Computed values

compound & case & theory & remark & result \\
\hline
reaction Si$_3$H$_8$* → SiH$_3$SiH$_2$SiH$_2$* + H* on Si-terminated PtSi(011) (axes b < a < c) precovered with 5.1 F per nm² & A = 1.58 nm² & RPBE//rev-vdW-DF2 & it may split as it lands; the reactant is unbound in this method, so this means little & activation barrier from the adsorbed reactant 0.71 eV \\
reaction Al(CH3CH(CH2)CH3)(dmap)* → Al(CH3CH(CH2)CH3)* + dmap* on Al/Cu-terminated θ-CuAl2(101) & dmap: 1-dimethylamino-2-propoxide & r²SCAN+rVV10//rev-vdW-DF2 & the same calculation in rev-vdW-DF2 missed its lab check & activation barrier from the adsorbed reactant 1.46 eV \\
dissociation step *CHC(C)O → *CCO + *CH on the (110) facet of RuAl terminated by both Al and Ru & - & optB88-vdW//rev-vdW-DF2 & the same calculation in rev-vdW-DF2 missed its lab check & activation barrier from the adsorbed reactant 0.14 eV \\
SiBrCH$_3$* → CH$_3$* + SiBr* on the Si-terminated ZrSi$_2$(021) surface (c < a < b) & - & RPBE//rev-vdW-DF2 & - & activation barrier from the adsorbed reactant 1.40 eV \\
Ti(CH$_3$)Cl$_3$* → TiCl$_3$* + CH$_3$* on C54-TiSi$_2$(111) (Si-terminated) with 8.8 Si/nm² preadsorbed & A = 1.36 nm² & RPBE//rev-vdW-DF2 & the reactant is unbound in this method, so this means little & activation barrier from the adsorbed reactant 0.32 eV \\
dissociation step *SiHN(CH$_3$)$_2$ → *N(CH$_3$)$_2$ + *SiH on the (110) facet of CoSi$_2$ terminated by both Co and Si & - & r²SCAN+rVV10//rev-vdW-DF2 & the same calculation in rev-vdW-DF2 missed its lab check & activation barrier from the adsorbed reactant 0.56 eV \\
reaction Mo(cyclo[CCHCHCHCHCH])* → Mo* + cyclo[CCHCHCHCHCH]* on Mo(321) precovered with 7.2 C per nm² & A = 1.11 nm² & rev-vdW-DF2 & this method missed its lab check on clean surfaces' barriers; the surface itself rearranges; the layer rearranges into a higher form than its reference, and a lower one may exist; the barrier may be far too high, as the path may not begin at the reactant's lowest pose & activation barrier from the adsorbed reactant 1.80 eV \\
the reaction Al(CH3)2Cl2* → Al(CH3)2Cl* + Cl* on Al-terminated D023-ZrAl3(110) & - & rev-vdW-DF2 & this method missed its lab check & activation barrier from the adsorbed reactant 0.47 eV \\
the reaction cyclo[CH(CH3)CH2CH2CH2CH2]* → cyclo[C(CH3)CH2CH2CH2CH2]* + H* on Hf/N-terminated HfN(100) & - & RPBE//rev-vdW-DF2 & the reactant is unbound in this method, so this means little & activation barrier from the adsorbed reactant 1.96 eV \\
reaction Ru(hfac)2(CO)2* → Ru(hfac)2(CO)* + CO* on Ru(0001) precovered with 15.7 Zn per nm² & 1.59 nm² cell, hfac: hexafluoroacetylacetonate & RPBE//rev-vdW-DF2 & the reactant is unbound in this method, so this means little & activation barrier from the adsorbed reactant 2.85 eV \\
reaction H2* → 2 H* on Ni-terminated δ-Ni2Si(100) (axes b < a < c) precovered with 5.7 SiCl per nm² & A = 1.05 nm² & rev-vdW-DF2 & this method missed its lab check on clean surfaces' barriers & activation barrier from the adsorbed reactant 0.19 eV; reverse activation barrier from the separately adsorbed products 0.34 eV; energy of the transition state relative to the gas-phase reactant -0.15 eV; energy of the transition state less that on the clean surface, both relative to the gas -0.01 eV \\
reaction Cu(hfac)(vtms)* → Cu(hfac)* + vtms* on Al/Cu-terminated η2-CuAl(001) (axes b < c < a) & hfac: hexafluoroacetylacetonate, vtms: vinyltrimethylsilane, SiC5H12 & optB88-vdW//rev-vdW-DF2 & the same calculation in rev-vdW-DF2 missed its lab check; it probably has a faster way to split; only an estimate, as no saddle converged & activation barrier from the adsorbed reactant 0.60 eV; energy of the transition state relative to the gas-phase reactant -3.47 eV \\
AlHI$_2$(a) → AlI$_2$(a) + H(a) on the Al-terminated (10-11) face of Ni$_2$Al$_3$ & - & rev-vdW-DF2 & this method missed its lab check & activation barrier from the adsorbed reactant 0.53 eV; energy of the transition state relative to the gas-phase reactant -2.18 eV \\
transfer of one chlorine atom from CoCl$_2$* to the surface, leaving CoCl*, on CoAl(110) (Al/Co-terminated, 5.5 preadsorbed C$_2$H$_5$/nm²) & A = 0.91 nm² & r²SCAN+rVV10//rev-vdW-DF2 & the same calculation in rev-vdW-DF2 missed its lab check on clean surfaces' barriers; the energy of spin polarization is rev-vdW-DF2's; the layer rearranges into a higher form than its reference, and a lower one may exist; the saddle has no imaginary mode on a rigid slab; the search may have missed a lower arrangement of the layer; the slab's lower magnetic state isn't used; may be off by tenths of an eV, from the treatment of spin & activation barrier from the adsorbed reactant 0.10 eV \\
SiHCl$_3$* dissociation to SiCl$_3$* + H* on the (110) face of Si-terminated Mo$_3$Si carrying 3.7 PF$_3$ per nm² & A = 1.35 nm² & rev-vdW-DF2 & this method missed its lab check on clean surfaces' barriers & activation barrier from the adsorbed reactant 0.42 eV \\
reaction Rh(acac)(CO)* → Rh(acac)* + CO* on Rh(100) & acac: acetylacetonate & rev-vdW-DF2 & this method missed its lab check & activation barrier from the adsorbed reactant 0.48 eV \\
SiH$_4$* → SiH$_3$* + H* on the Si-terminated tetragonal MoSi$_2$(112) surface with 4.0 PF$_3$/nm² preadsorbed & A = 1.24 nm² & optB88-vdW//rev-vdW-DF2 & the same calculation in rev-vdW-DF2 missed its lab check on clean surfaces' barriers; the surface itself rearranges; the layer rearranges into a lower form than its reference; an adsorbed state may be short-lived; the layer has a lower arrangement that the search missed; counts from the reactant's rearranged layer; the top may be too high, as its layer is in a higher form than the reactant's; the search may have missed a lower arrangement of the layer & activation barrier from the adsorbed reactant 0.98 eV \\
surface reaction H$_2$O(ads) → OH(ads) + H(ads) on Ir(111) precovered with 1.9 ethylcyclopentadienyl groups per nm² & A = 1.61 nm² & r²SCAN+rVV10//rev-vdW-DF2 & the same calculation in rev-vdW-DF2 missed its lab check on clean surfaces' barriers & activation barrier from the adsorbed reactant 0.68 eV; reverse activation barrier from the separately adsorbed products 0.48 eV; energy of the transition state relative to the gas-phase reactant 0.11 eV \\
SiH$_3$Cl(ads) → SiH$_2$Cl(ads) + H(ads) on TaSi$_2$(10-12) (Si termination, Br precoverage 7.9 nm⁻²) & A = 1.53 nm² & rev-vdW-DF2 & this method missed its lab check on clean surfaces' barriers; the surface itself rearranges; an adsorbed state may be short-lived; the layer has a lower arrangement that the search missed; may include a further rebuilding of the surface & activation barrier from the adsorbed reactant 1.08 eV \\
the reaction AlH2(N(CH3)2)* → AlH2* + N(CH3)2* on Al-terminated NiAl(100) & - & RPBE//rev-vdW-DF2 & - & activation barrier from the adsorbed reactant 0.85 eV; energy of the transition state relative to the gas-phase reactant -1.20 eV \\
the reaction CH3CH2CH3* → CH3CHCH3* + H* on W(110) & - & r²SCAN+rVV10//rev-vdW-DF2 & the same calculation in rev-vdW-DF2 missed its lab check & activation barrier from the adsorbed reactant 0.59 eV; energy of the transition state relative to the gas-phase reactant 0.12 eV \\
elementary step Mo(CO)* → CO* + Mo* on an Mo/N-terminated β-Mo$_2$N(001) slab & - & optB88-vdW//rev-vdW-DF2 & the same calculation in rev-vdW-DF2 missed its lab check; an earlier saddle may be higher & activation barrier from the adsorbed reactant 0.28 eV \\
COH(ads) → CO(ads) + H(ads) on HfSi(210) (Si termination, b < c < a setting) & - & optB88-vdW//rev-vdW-DF2 & the same calculation in rev-vdW-DF2 missed its lab check & activation barrier from the adsorbed reactant 0.64 eV \\
reaction Co(iPr-amd)2* → Co(CH3CH(CH3)NC(CH3)NC(CH3)CH3)(iPr-amd)* + H* on Co/Si-terminated CoSi(100) precovered with 0.6 iPr-amd per nm² & 1.56 nm² cell, iPr-amd: N,N'-diisopropylacetamidinate & rev-vdW-DF2 & this method missed its lab check on clean surfaces' barriers; an adsorbed state may be short-lived; DFT didn't follow the whole path & activation barrier from the adsorbed reactant 1.51 eV \\